Calculated properties

C10H6Cl2N2O4 (P-1), +1% biaxial strain in the (001) plane by rVV10 => energy relative to the unstrained cell 0.169 meV/atom, mean in-plane stress, positive in tension 0.232 GPa
Ga₂InTeSe₂ (P3m1, No. 156), (0001) in-plane biaxial strain of +2% by PET-OMAD-S+D3(BJ) (machine-learned potential) => energy relative to the unstrained cell 5.767 meV/atom, mean in-plane stress, positive in tension 1.713 GPa
rhombohedral AlBiO₃ (R3c, No. 161), (112̄0) in-plane biaxial strain of +0.5% by PBEsol => energy relative to the unstrained cell 0.337 meV/atom, mean in-plane stress, positive in tension 1.337 GPa
Zn₄Hg₃Te₇ (R3m, No. 160), (0001) in-plane biaxial strain of -1.5% by r2SCAN => energy relative to the unstrained cell 3.917 meV/atom, mean in-plane stress, positive in tension -1.314 GPa
A15 triniobium germanide, (111) in-plane biaxial strain of -0.5% by PET-MAD-S 1.6 (machine-learned potential) => energy relative to the unstrained cell 0.612 meV/atom, mean in-plane stress, positive in tension -1.137 GPa
GaInS₃ (Cmc2₁, No. 36), (010) in-plane biaxial strain of +2.4% by r2SCAN+D3(BJ) => energy relative to the unstrained cell 10.63 meV/atom, mean in-plane stress, positive in tension 3.182 GPa
Ag2CdGeSe3Te (Cm), -1% uniaxial strain along [100] by SOGGA => energy relative to the unstrained cell 0.352 meV/atom, uniaxial stress, positive in tension -0.440 GPa
Mo₄V₃ (I4/mmm, No. 139), (110) in-plane biaxial strain of -1.5% by PET-OMAD-S (machine-learned potential) => energy relative to the unstrained cell 5.475 meV/atom, mean in-plane stress, positive in tension -4.280 GPa
Cd₂Pb₄TeSSe₄ (C2, No. 5), +1.6% (100) biaxial strain, out-of-plane dimension fixed by PBEsol => energy relative to the unstrained cell 4.516 meV/atom, mean in-plane stress, positive in tension 1.716 GPa
Ir₈Te₅S₇ (P1, No. 1), +2.4% (001) biaxial strain, out-of-plane dimension fixed by PBEsol => energy relative to the unstrained cell 23.30 meV/atom, mean in-plane stress, positive in tension 8.018 GPa
magnesium tetraboride (Pnma, No. 62), (001) in-plane biaxial strain of +2.4% by PBEsol => energy relative to the unstrained cell 9.229 meV/atom, mean in-plane stress, positive in tension 6.899 GPa
PdCoFe₁₀ (C2/m, No. 12), +2% strain along the [010] axis, no transverse cell relaxation by PET-OMat-S (machine-learned potential) => energy relative to the unstrained cell 3.147 meV/atom, uniaxial stress, positive in tension 4.120 GPa
9R-barium ruthenium trioxide, +0.75% axial strain in the [11̄00] direction by SevenNet-l3i5 (machine-learned potential) => energy relative to the unstrained cell 0.295 meV/atom, uniaxial stress, positive in tension 0.873 GPa
C (R-3m), -1% uniaxial strain along [0001] by rVV10 => energy relative to the unstrained cell 0.126 meV/atom, uniaxial stress, positive in tension -0.456 GPa
Co₄P₄Se₃S (R3, No. 146), (112̄0) in-plane biaxial strain of +1% by PET-OMAD-S (machine-learned potential) => energy relative to the unstrained cell 2.747 meV/atom, mean in-plane stress, positive in tension 3.150 GPa
Ag₅F₄I (I4/m, No. 87), (001) in-plane biaxial strain of +0.75% by PET-MAD-S 1.6 (machine-learned potential) => energy relative to the unstrained cell 0.767 meV/atom, mean in-plane stress, positive in tension 0.921 GPa
LaZn4 (Cmcm), +5.4% shear strain between [001] and [100] by MACE-MPA-0 (machine-learned potential) => energy relative to the unstrained cell 6.947 meV/atom, shear stress 2.026 GPa
Hg4Zn4SeSTe6 (P1), +2.4% biaxial strain in the (001) plane by PET-OMat-S (machine-learned potential) => energy relative to the unstrained cell 7.245 meV/atom, mean in-plane stress, positive in tension 1.566 GPa
delafossite CuAlO2 (R-3m), -2% uniaxial strain along [0001] by PBEsol => energy relative to the unstrained cell 7.046 meV/atom, uniaxial stress, positive in tension -10.90 GPa
CoNi3Si4 (Pmc21), -4.5% biaxial strain in the (001) plane by GFN1-xTB (tight binding) (remark: doubtful: it relaxed to a cell whose proportions differ from the given one's by over 8%) => energy relative to the unstrained cell 25.63 meV/atom, mean in-plane stress, positive in tension -6.908 GPa
Bi₃As₅Te₆ (Pm, No. 6), (001) in-plane biaxial strain of -2% by MACE-MPA-0+D3(BJ) (machine-learned potential) => energy relative to the unstrained cell 3.821 meV/atom, mean in-plane stress, positive in tension -1.065 GPa
hexachlorobenzene (perchlorobenzene), +1% (100) biaxial strain, out-of-plane dimension fixed by rVV10 => energy relative to the unstrained cell 0.316 meV/atom, mean in-plane stress, positive in tension 0.291 GPa
In2O3 (C2/m), -1.5% biaxial strain in the (001) plane by r2SCAN => energy relative to the unstrained cell 5.421 meV/atom, mean in-plane stress, positive in tension -4.533 GPa
Cd₆Cs₃Rb₃AsP₅ (P31m, No. 157), -2.25% axial strain in the [11̄00] direction by PET-OMAD-S (machine-learned potential) => energy relative to the unstrained cell 3.218 meV/atom, uniaxial stress, positive in tension -1.498 GPa